Computed values

formula, system, theory, vertical rise Δz of Ga at 78.19 fs [Å], vertical rise Δz of Ga at 91.75 fs [Å], vertical rise Δz of Ga at 109.16 fs [Å]
"β-phase Ga₂O₃(010), clean and reconstructed", "recoil ejection of Ga from the surface, PKA: Ga with 4 Ga–O bonds to the surface, depth from topmost atom: 0.29 Å, E_PKA = 14.6 eV, direction: outward normal, cell: 1.37 nm², temperature: 0 K, one trajectory", r2SCAN molecular dynamics, 3.56, 4.01, 4.55